Calculated properties

Formula & System & Theory & Remark & E_mix (reference: SbTaSe4 and BiTaSe4 sheets of the same type) [meV/atom] \\
\hline
BiSbTa2Se8 & two-dimensional (2D) nanosheet & WC & doubtful: it includes the strain energy of another functional's geometry & 0.167 \\